First-principles data

| crystal | functional | result |
|---|---|---|
| Cu Σ13(510) GB with interstitial C at site 2 | r2SCAN (VASP, on a learned potential's structure, cutoff ev: 450, mesh ang: 32) | per-defect segregation energy -0.75 eV |
| Σ27(115) grain boundary in Co with substitutional Si at the tight site | LDA (VASP, mesh ang: 32) | per-defect segregation energy -0.0300 eV |
| Σ5 (100) twist grain boundary in Cu with C at interstitial site 1 and substitutional S at the tight site | r2SCAN (VASP, on a learned potential's structure, cutoff ev: 450, mesh ang: 32) | per-defect segregation energy -0.66 eV |
| Σ5(310) GB in W with interstitial O at site 1 | r2SCAN (our DFT code, on a learned potential's structure, grain ang: 16, mesh ang: 40, relaxed ang: 11) | per-defect segregation energy -3.35 eV |
| a Σ5(210) grain boundary in Rh with C in hole 1 | r2SCAN meta-GGA | per-defect segregation energy -0.33 eV; grain boundary excess energy 1.15 J/m2; excess free volume 0.545 Å |
| Σ3(111) boundary in molybdenum containing an interstitial sulfur impurity at site 1 | PET-MAD (a learned potential) | per-defect segregation energy -1.89 eV; grain boundary excess energy 0.0400 J/m2; excess free volume 0.723 Å |
| Σ = 19 (331) copper grain boundary, modeled in a supercell 2 times the base cell, with a substitutional sulfur solute on the expanded site | r2SCAN (our DFT code, on a learned potential's structure, mesh ang: 32) | per-defect segregation energy -0.74 eV; grain boundary excess energy 0.51 J/m2 |
| Σ13(320) grain boundary in Mo with vacancies at both the loose site and the tight site | r2SCAN (our DFT code, on a learned potential's structure, mesh ang: 32) | per-defect segregation energy -1.82 eV; grain boundary excess energy 3.112 J/m2 |
| Σ9(114) grain boundary in W with Si at interstitial site 1 and C at interstitial site 3 | r2SCAN meta-GGA | per-defect segregation energy -1.67 eV; grain boundary excess energy 0.1 J/m2; excess free volume 0.864 Å; specific resistance 1.728 fΩ m² |
| a Σ7(123) grain boundary in Ir with Si in hole 2 and C in hole 3 | r2SCAN meta-GGA | per-defect segregation energy -0.96 eV; excess free volume 0.994 Å |
| W Σ9(114) GB (form II) + Cl_W (loose site) | HSE06 (our DFT code, on a learned potential's structure, mesh ang: 24) | per-defect segregation energy -2.66 eV |
| Cl-doped Ir Σ7(123) grain boundary (small-volume substitutional site) | PET-MAD (a learned potential) | per-defect segregation energy -1.51 eV; grain boundary excess energy 0.55 J/m2; excess free volume 0.937 Å |
| a Σ27(115) grain boundary in Ir, second form, with H for its tight atom | r2SCAN (our DFT code, on a learned potential's structure, mesh ang: 45) | per-defect segregation energy -0.65 eV; grain boundary excess energy 1.30 J/m2 |
| Co Σ11(113) GB + O (interstitial, site 1) | r2SCAN meta-GGA | per-defect segregation energy -0.57 eV; grain boundary excess energy -0.34 J/m2; excess free volume 0.622 Å |
| (10-12) GB in Ru with interstitial C at site 3 and S substituting for Ru at the compressed site | r2SCAN (our DFT code, on a learned potential's structure, mesh ang: 32) | per-defect segregation energy -0.92 eV |
| Rh Σ11(113) grain boundary with H at interstitial sites 1 and 2 | PET-MAD (a learned potential, grain ang: 20, relaxed ang: 12) | per-defect segregation energy -0.13 eV; grain boundary excess energy 0.0800 J/m2; excess free volume 0.422 Å |
| Σ3(111) boundary in rhodium containing an interstitial sulfur impurity at site 1 | LDA (VASP, on a learned potential's structure, grain ang: 16, mesh ang: 48, relaxed ang: 10) | per-defect segregation energy -0.33 eV |
| Σ5(100) twist grain boundary in Co with F at interstitial site 3, substitutional N at the open site and substitutional B at the compressed site | PET-OMATPES (a learned potential) | per-defect segregation energy -1.32 eV; excess free volume 0.984 Å |
| a Σ11(113) grain boundary in Rh with P for its tight atom | r2SCAN meta-GGA | per-defect segregation energy -0.89 eV; grain boundary excess energy -0.69 J/m2; excess free volume 1.12 Å; specific resistance 0.585 fΩ m² |
| Σ3(112) Cu bicrystal with O inserted at grain-boundary interstitial site 3 (2× supercell) | r2SCAN meta-GGA | per-defect segregation energy -0.87 eV; grain boundary excess energy 0.23 J/m2; excess free volume 0.453 Å; specific resistance 0.625 fΩ m² |
| Ru(21-30) GB with O_i at site 1 | r2SCAN (our DFT code, on a learned potential's structure, coarse mesh) | per-defect segregation energy -2.21 eV |
| a Σ27(115) grain boundary in Cu with its roomy atom taken out | r2SCAN meta-GGA | per-defect segregation energy -0.177 eV; grain boundary excess energy 1.77 J/m2; excess free volume 1.01 Å; specific resistance 0.414 fΩ m² |
| Ir Σ13(134) GB with interstitial C (site 3), substitutional F (expanded site) and substitutional N (compressed site) | r2SCAN meta-GGA | per-defect segregation energy -0.86 eV; grain boundary excess energy 0.75 J/m2; excess free volume 1.15 Å; specific resistance 1.170 fΩ m² |
| Ir Σ3(111) with substitutional P at one expanded GB site in a cell of 3 times the boundary area | LDA (Quantum ESPRESSO, on a learned potential's structure, mesh ang: 48) | per-defect segregation energy -0.2 eV |